{"formula": "(11-20)-oriented V2MnCoSb2 surface", "sg": "R3m, No. 160", "case": "8.3 Å film", "xc": "DFT-PBE", "remark": "doubtful", "mean distance to the closest neighbouring atom [Å]": 2.348, "z_max − z_min of the slab's atomic positions [Å]": 6.834, "minimum atomic pair distance r_min [Å]": 2.194}
{"formula": "ZrTiSi2", "sg": "Pmn21, No. 31", "xc": "DFT-PBEsol", "theoretical E_g [eV]": 0.00}
{"formula": "LiAlH4", "sg": "I41/a", "case": "neutral Al-on-Li antisite, 60-atom cell, from the pure elements", "xc": "DFT-PBEsol", "formation energy E_f [eV]": 2.99}
{"formula": "Pt6CoPdSi8", "sg": "Pm", "xc": "SevenNet-0 (machine-learned potential)", "average volume per atom [Å3/atom]": 14.9}
{"formula": "AlBr3", "sg": "C2/m, No. 12", "case": "2D slab, 2 layers", "xc": "PBE+D3(BJ)", "IP [eV]": 6.95}
{"formula": "(110)-oriented 3C-SiC surface", "sg": "F-43m, No. 216", "case": "6.2 Å film, hydrogen-capped", "xc": "r2SCAN+D3(BJ)", "IP [eV]": 5.38}
{"formula": "FeCoPtNi", "sg": "Pmmm, No. 47", "case": "Ag_{Co}, 1 in 8", "xc": "DFT-PBEsol", "cell length a [Å]": 3.624, "b lattice parameter [Å]": 3.615, "c-axis lattice parameter [Å]": 3.706, "average of the 12 shortest interatomic distances from the doping site [Å]": 2.652, "volumetric strain based on volume per atom [%]": 1.672}
{"formula": "Cu3Ni", "case": "(111)-oriented film, about 8 Å thick, with Pt for the outermost Cu", "xc": "DFT-PBEsol", "remark": "doubtful", "net spin moment [μB per atom]": 0.09}
{"formula": "WSTe", "sg": "R3m, No. 160", "xc": "PBE+D3(BJ)", "theoretical E_g [eV]": 0.53}
{"formula": "yavapaiite-type BaSnP2O8", "case": "neutral V_{O} (site 2 of 3), 36-atom cell, from the pure elements", "xc": "SevenNet-l3i5 (machine-learned potential)", "formation energy E_f [eV]": 4.18}
{"formula": "(100)-oriented Ge2Si surface", "sg": "C2/m, No. 12", "case": "11.9 Å film, hydrogen-capped", "xc": "DFT-PBE", "remark": "doubtful: it includes the strain energy of another functional's geometry", "surface energy γ relative to the bulk crystal and gas-phase H2 [J m⁻²]": 0.268}
{"formula": "TaVO5", "sg": "P21/m, No. 11", "case": "2D slab, 2 layers", "xc": "DFT-PBEsol", "IP [eV]": 8.57}
{"formula": "(001)-oriented pyrite-type PtSb2 surface", "sg": "Pa-3, No. 205", "case": "9.8 Å film", "xc": "DFT-PBE", "mean distance to the closest neighbouring atom [Å]": 2.652, "z_max − z_min of the slab's atomic positions [Å]": 8.002, "minimum atomic pair distance r_min [Å]": 2.641}
{"formula": "(11-20)-oriented Zn2STe surface", "sg": "R3m, No. 160", "case": "4.1 Å film", "xc": "DFT-PBE", "conduction band minimum below the vacuum level [eV]": 3.17}
{"formula": "GaAlN2", "sg": "P3m1, No. 156", "xc": "SevenNet-l3i5 (machine-learned potential)", "average volume per atom [Å3/atom]": 11.2}
{"formula": "cerussite (PbCO3)", "case": "(010) surface plane, 7.7 Å film", "xc": "MACE-MPA-0 (machine-learned potential)", "specific surface energy [J m⁻²]": 0.34}
{"formula": "fcc Pt", "xc": "revPBE", "N(E) within ~0.2 eV of E_F [states/eV per atom]": 1.840, "mean carrier speed at the Fermi energy [10⁵ m/s]": 4.205}
{"formula": "BP", "sg": "Imm2, No. 44", "case": "neutral V_{B}, under -1.2% of biaxial strain in the (110) plane, 32-atom cell, P-rich", "xc": "PET-OMat-S (machine-learned potential)", "formation energy E_f [eV]": 2.90}
{"formula": "Si2GeC", "sg": "P-4m2", "xc": "GFN1-xTB (tight binding)", "average volume per atom [Å3/atom]": 16.3}
{"formula": "Sb2Se3", "sg": "Pnma, No. 62", "case": "2D slab, 1 layer", "xc": "DFT (LDA)", "conduction band minimum below the vacuum level [eV]": 4.56, "experiment": "Sb2Se3 (Pnma): electron affinity 4.15 eV"}
{"formula": "Sc3In2N5", "sg": "C2/m, No. 12", "xc": "DFT-PBEsol", "cell length a [Å]": 10.56, "b lattice parameter [Å]": 3.227, "c-axis lattice parameter [Å]": 7.871}
{"formula": "La2PI2", "sg": "P-3m1, No. 164", "xc": "PBE+D3", "theoretical E_g [eV]": 0.00}
{"formula": "CdCl2", "sg": "P-4m2, No. 115", "case": "2D slab, 1 layer", "xc": "PBE0@PBE", "conduction band minimum below the vacuum level [eV]": 3.47}
{"formula": "Mg4ZnO5", "sg": "C2/m", "xc": "PBE+D3", "remark": "doubtful: it includes the strain energy of another functional's geometry", "formation enthalpy [eV/atom]": -2.56}